crystal & system & functional & mean Bader net atomic charge on oxygen [e] \\
\hline
polar orthorhombic (Pca21) ZrO$_{2}$ & (011) film, ε$_{xx}$ = ε$_{yy}$ = -1% & r²SCAN+rVV10 & -1.34 \\